First-principles data

Within HSE06, a S_N-Zr_Al pair in AlN (aluminum nitride) (lowest-energy configuration for each charge state) (remark: not checked against measurements) is found to have a relaxation volume (charge 0) of 22.0 Å³, a slope of the formation energy with tensile biaxial strain in the (001) plane (charge 0) of -462 meV/% and a slope of the formation energy with tensile strain under uniaxial stress along [100] (charge 0) of -164 meV/%.
A surface Al atom (bonded to 5 O; 2.4 Å below the adsorbate-free surface's top heavy atom) beside intact adsorbed PH3 on bare a-Al₂O₃ surface (adsorbate coverage of 0.90 per nm²) was studied in r2SCAN+rVV10 (remark: one small patch, and a learned potential made the glass), where its shortest bond length Al-O equals 1.78 Å and its longest bond length Al-O equals 2.04 Å.
a regular Ge-Ge bond near the nitrided GeO₂/Ge(001) interface (1.1 Å into the Ge from interface 2, at a site bonded to 3 Ge + 1 N, Fermi level at the VBM of Ge) was studied in HSE06 (remark: one site in one model; its rebonding leaves an atom further out short of a bond; not checked against measurements), where its formation energy from the neutral site as built (charge +1) equals 1.27 eV.
Within r2SCAN, an O atom (neighbours Ga at 1.83 Å (which has 4 O), Ga at 1.91 Å (5 O), Zn at 1.91 Å (4 O); 1.79 Å from the defect) at an O vacancy (charge +2; the missing O was bonded to 1 In, 1 Ga and 1 Zn; nearest metals Zn at 1.7 Å, Ga at 1.9 Å, In at 2.3 Å, Ga at 3.5 Å and Ga at 3.8 Å) in amorphous phase of In-Ga-Zn-O with 2:3:1 cation stoichiometry (remark: not checked against measurements; a learned potential made the glass; without the cell's charged background, about 0.2 eV higher per unit of positive charge; with the core hole its sign may differ) is found to have an initial-state O 1s binding-energy shift (relative to its element's mean in the defect-free film) of 0.34 eV and an initial-state O 1s binding-energy shift (relative to the same atom without the defect) of 1.15 eV.